DFT (PBE) predicts that CdZn6O7 [Imm2] (on the lattice of MgZn6O7) has an electron band mass of 0.09 m_e.
r2SCAN meta-GGA gives PbAl2TiO6 [R32] (remark: doubtful) an electron band mass of 1.92 m_e.
PBE+D3(BJ) gives Ga5AlN6 [Cm] an electron band mass of 0.19 m_e.
vdW-DF-cx predicts that Sc2Ge2S5 [P-3m1] has an electron band mass of 0.37 m_e.
RPBE predicts that double perovskite strontium gallium tantalate [Fm-3m] has an electron band mass of 1.10 m_e.
DFT (PBEsol) predicts that Zn5HgS6 [P3m1] (on the lattice of Cd5HgS6) has an electron band mass of 0.09 m_e.
rev-vdW-DF2 predicts that Mo4SSe7 [Pm] (+2.4% uniaxial strain along [100], other dimensions held) has an electron band mass of 0.81 m_e.
vdW-DF-C09 gives AlGaHfMoO8 [Cm] (-2.4% biaxial strain in the (010) plane) (remark: doubtful) an electron band mass of 1.48 m_e.
WC predicts that BaPbHf2O6 [P4/mmm] has an electron band mass of 0.65 m_e.
AM05 gives strontium hafnium selenide (SrHfSe3) [P4mm] (remark: doubtful: the gap is so narrow that the bands may be inverted) an electron band mass of 0.21 m_e.
DFT (PBE) predicts that B-niobium pentoxide [C2/c] (-1% uniaxial strain along [100]) has an electron band mass of 1.16 m_e. Experiment gives Nb2O5 (α) an electron mass of 4 m_e (oxygen-deficient, n-type, Seebeck effect).
DFT-LDA gives ordered KSn0.5Ge0.5Cl3 [Pm] (-0.75% biaxial strain in the (100) plane) an electron band mass of 0.84 m_e.
DFT-LDA predicts that cristobalite-like GeSe2 [I-42d] (-2.4% uniaxial strain along [100], other dimensions held) has an electron band mass of 0.48 m_e.
DFT (PBEsol) gives KLaHfZrO6 [F-43m] (remark: doubtful) an electron band mass of 2.35 m_e.
DFT (PBE) gives CaLiAs [P-62m] an electron band mass of 0.29 m_e.
r2SCAN meta-GGA predicts that ordered Ga0.5Al1.5O3 [R3] (-2.4% biaxial strain in the (0001) plane) has an electron band mass of 0.41 m_e.
DFT-LDA gives ZnInPS [R3m] an electron band mass of 0.11 m_e.
DFT (PBE) gives CaZn5O6 [P-4m2] an electron band mass of 0.20 m_e.
DFT-LDA predicts that ordered In0.75Al0.25P0.5As0.5 [Cm] (+1.5% biaxial strain in the (100) plane) has an electron band mass of 0.04 m_e.
GLLB-SC predicts that ordered K0.5Li0.5Br0.5I0.5 [R3m] (at 1.5 GPa) has an electron band mass of 0.39 m_e.
DFT-LDA gives HfSSe [P3m1] (remark: doubtful: the gap is so narrow that the bands may be inverted) an electron band mass of 0.47 m_e.
PBE+D3(BJ) gives α-quartz silica [P3121] (-1% biaxial strain in the (0001) plane) an electron band mass of 0.49 m_e. When SiO2 (amorphous) is measured, the electron mass is 0.5 m_e (film, tunnelling effective mass, thermally grown thin oxide, Fowler-Nordheim tunnelling).
DFT (PBE) predicts that La2Y2N3F3 [Pm] (+1.6% uniaxial strain along [001]) has an electron band mass of 0.59 m_e.
GFN1-xTB (tight binding) predicts that B5NP4 [Cm] (-3% uniaxial strain along [010]) has an electron band mass of 0.62 m_e.
SCAN predicts that Sn2TiGeS4Se4 [C2] has an electron band mass of 0.86 m_e.
DFT (PBE) gives ordered Na0.5Li0.5SbSe2 [Pmm2] (-1% uniaxial strain along [001]) (remark: doubtful: the gap is so narrow that the bands may be inverted) an electron band mass of 0.06 m_e.
DFT (PBEsol) gives CuMnO2 [P-1] (+2.4% biaxial strain in the (100) plane, other dimensions held) an electron band mass of 0.89 m_e.
r2SCAN meta-GGA predicts that Cd3SSeTe [Imm2] (on the lattice of Hg3SSeTe) has an electron band mass of 0.10 m_e.
DFT (PBE) predicts that Li2BiNbO6 [R3] has an electron band mass of 0.65 m_e.
r2SCAN meta-GGA predicts that ordered Cd0.4Zn0.6S0.6Se0.4 [R3m] has an electron band mass of 0.15 m_e.
r2SCAN meta-GGA gives ordered PbSe0.5Te0.5 [P4/mmm] an electron band mass of 0.15 m_e.
DFT-LDA predicts that MgCd2STe2 [Imm2] has an electron band mass of 0.11 m_e.